DFT results

CsGaSi7Te12 in P1, no. 1 by DFT-PBEsol => shear modulus 3 GPa, elastic modulus (E) 7 GPa
Pb3Sb4O9 in R3c, (11-23) surface by DFT (r2SCAN) => E_surf 0.30 J/m^2
CdMn7In16O32 in Cm, no. 8 by r2SCAN+U => bulk modulus B0 149 GPa
K3BaMn6Ga2As8(01-11) in P-3m1, no. 164 by DFT (r2SCAN) => E_surf 0.57 J/m^2
MoBO3 in R-3c, no. 167 by DFT (r2SCAN) => orientationally averaged coefficient of linear thermal expansion αL at room temperature from fully quasiharmonic r²SCAN calculations 3.5 ppm/°C, degree of cancellation of the positive thermal expansivity contribution by negative-γ phonon modes at room temperature (r2SCAN meta-GGA) 7 %
AuBi2 in P-3m1, no. 164 by r2SCAN+rVV10, from the Fermi surface => direction-averaged plasma frequency 7.47 eV
BaSnIr2O6 in Cmcm, no. 63 by hybrid DFT (HSE06) => theoretical direct band gap 3.16 eV, D_calc 7.83 g cm⁻³, energy relative to competing phases 30 meV atom⁻¹
ZnGeN2 in P-4m2 by HSEsol => formation energy -0.31 eV/atom